{"formula": "B3 AlSb", "xc": "a model fitted to full electron-phonon transport (PBEsol, on bands fitted to HSE06's, with spin-orbit coupling)", "peak thermoelectric power factor for electron doping [μW/(cm K²)]": 46}
{"formula": "Cu₂CdSiSe₂S₂", "sg": "C2", "xc": "a model fitted to full electron-phonon transport (PBEsol, on bands fitted to HSE06's)", "peak thermoelectric power factor for electron doping [μW/(cm K²)]": 7.4}